DFT results

| Crystal | Symmetry | System | Functional | Remark | Result |
|---|---|---|---|---|---|
| Zr3Ru4Ga | No. 123 | neutral Ga-on-Zr antisite defect (Ga_Zr) (8-fold site), 32-atom host supercell | r2SCAN meta-GGA | - | density of electronic states g(E) within roughly 0.4 eV on either side of the Fermi level 0.336 states/eV per atom |
| W3ReS4Se4 | No. 25 | - | r²SCAN+D3(BJ) | - | density of electronic states g(E) within roughly 0.4 eV on either side of the Fermi level 0.187 states/eV per atom; spin polarization near EF 11.39 %; largest local magnetic moment (spin contribution) 0.362 Bohr magnetons |
| Ga3B15P16O2 | No. 8 | closely spaced impurity pair | GFN1-xTB (tight binding) | - | density of electronic states g(E) within roughly 0.4 eV on either side of the Fermi level 0.064 states/eV per atom |
| Zr3NbC2N2 | No. 187 | W replacing Nb (W_Nb), on 1 of 4 sublattice sites | r2SCAN meta-GGA | - | density of electronic states g(E) within roughly 0.4 eV on either side of the Fermi level 0.299 states/eV per atom |
| SrAl3Si | No. 107 | neutral Si vacancy (V_Si), 45-atom host supercell | HSEsol | - | density of electronic states g(E) within roughly 0.4 eV on either side of the Fermi level 0.293 states/eV per atom |
| La4SnPTe2 | No. 10 | neutral Sn-on-La antisite defect (Sn_La) (next to 1 P, 2 Sn and 3 Te), 32-atom host supercell | DFT (PBEsol) | - | density of electronic states g(E) within roughly 0.4 eV on either side of the Fermi level 0.365 states/eV per atom |
| Au4Al | I4/m | - | DFT (PBEsol) | - | density of electronic states g(E) within roughly 0.4 eV on either side of the Fermi level 0.280 states/eV per atom |
| Mn5Fe3Co4Si4 | No. 215 | - | DFT (PBEsol) | doubtful | density of electronic states g(E) within roughly 0.4 eV on either side of the Fermi level 0.631 states/eV per atom; spin polarization near EF 79.49 %; largest local magnetic moment (spin contribution) 2.534 Bohr magnetons; MAE per atom (> 0 for easy axis) 0.000 meV per atom; E_MCA/V (easy axis positive) 0.000 MJ/m³; μ_orb of the most magnetic element 0.011 Bohr magnetons |
| SrPd2Ga3 | No. 191 | neutral Ga vacancy (V_Ga), 36-atom host supercell | HSE06 hybrid DFT | - | density of electronic states g(E) within roughly 0.4 eV on either side of the Fermi level 0.416 states/eV per atom |
| Ti10PtSb5 | I422 | neutral Ti-on-Sb antisite (next to 2 Pt and 8 Ti), 32-atom cell | HISS | - | density of electronic states g(E) within roughly 0.4 eV on either side of the Fermi level 0.473 states/eV per atom |
| TiMn2Al | No. 225 | In replacing Al (In_Al), on 1 of 8 sublattice sites | vdW-DF-cx | doubtful | density of electronic states g(E) within roughly 0.4 eV on either side of the Fermi level 0.763 states/eV per atom; spin polarization near EF -73.28 %; net magnetic moment of the simulation cell (spin only) 23.6 Bohr magnetons; largest local magnetic moment (spin contribution) 1.771 Bohr magnetons |
| Ga8Al3 | No. 12 | neutral interstitial Ga (Ga_i), 44-atom host supercell | DFT (PBEsol) | - | density of electronic states g(E) within roughly 0.4 eV on either side of the Fermi level 0.395 states/eV per atom |
| Heusler TiCo2Al | No. 225 | Cu replacing Ti (Cu_Ti), 12.5% Cu substitution | HLE17 | doubtful | density of electronic states g(E) within roughly 0.4 eV on either side of the Fermi level 0.503 states/eV per atom; spin polarization near EF 33.23 %; net magnetic moment of the simulation cell (spin only) 9.581 Bohr magnetons; largest local magnetic moment (spin contribution) 1.050 Bohr magnetons |
| Ag2GeSSe2 | No. 36 | Sb replacing Ge (Sb_Ge), on 1 of 6 sublattice sites | DFT (PBEsol) | - | density of electronic states g(E) within roughly 0.4 eV on either side of the Fermi level 0.320 states/eV per atom |
| Sr2IrGe | No. 160 | Ni replacing Ir (Ni_Ir), 25% Ni substitution | vdW-DF2 | - | density of electronic states g(E) within roughly 0.4 eV on either side of the Fermi level 0.782 states/eV per atom |
| Ta3Sn | No. 223 | In replacing Ta (In_Ta), on 1 of 24 sublattice sites | r²SCAN+SOC | - | density of electronic states g(E) within roughly 0.4 eV on either side of the Fermi level 0.741 states/eV per atom |
| HfZr6In | No. 123 | neutral Zr vacancy (V_Zr) (next to 4 In and 8 Zr), 32-atom host supercell | r²SCAN+SOC | - | density of electronic states g(E) within roughly 0.4 eV on either side of the Fermi level 1.140 states/eV per atom |
| Co3Ag3Cu2 | No. 160 | Mn replacing Cu (Mn_Cu) (next to 6 Co and 6 Cu), 25% Mn substitution | r2SCAN meta-GGA | - | density of electronic states g(E) within roughly 0.4 eV on either side of the Fermi level 0.554 states/eV per atom; spin polarization near EF -50.46 %; net magnetic moment of the simulation cell (spin only) 14.67 Bohr magnetons; largest local magnetic moment (spin contribution) 3.581 Bohr magnetons |
| Ta2PdS6 | C2/m | C substituting for S (site 3 of 3), 1 in 18 | DFT-LDA | - | density of electronic states g(E) within roughly 0.4 eV on either side of the Fermi level 0.211 states/eV per atom |
| Hf2WTiO8 | No. 6 | Nb replacing Hf (Nb_Hf) (site 1 of 2), on 1 of 4 sublattice sites | HSE06 hybrid DFT | - | density of electronic states g(E) within roughly 0.4 eV on either side of the Fermi level 0.012 states/eV per atom; largest local magnetic moment (spin contribution) 1.035 Bohr magnetons |
| Ge5Si2C | No. 6 | Al replacing Ge (Al_Ge) (site 4 of 5), 10% Al substitution | DFT (PBEsol) | - | density of electronic states g(E) within roughly 0.4 eV on either side of the Fermi level 0.196 states/eV per atom |
| Mg2Rh3In | No. 123 | - | HSE06 hybrid DFT | - | density of electronic states g(E) within roughly 0.4 eV on either side of the Fermi level 0.323 states/eV per atom |
| Sr2FeTaO6 | No. 225 | P replacing O (P_O), on 1 of 24 sublattice sites | DFT (PBEsol) | not the ground state; doubtful: the moment doesn't fit the electron count, so bands are partly filled on this k-mesh | density of electronic states g(E) within roughly 0.4 eV on either side of the Fermi level 0.184 states/eV per atom; spin polarization near EF -30.38 %; net magnetic moment of the simulation cell (spin only) 18.67 Bohr magnetons; largest local magnetic moment (spin contribution) 3.837 Bohr magnetons |
| SrMg4Zn | Pmma | - | DFT (PBEsol) | - | density of electronic states g(E) within roughly 0.4 eV on either side of the Fermi level 0.483 states/eV per atom |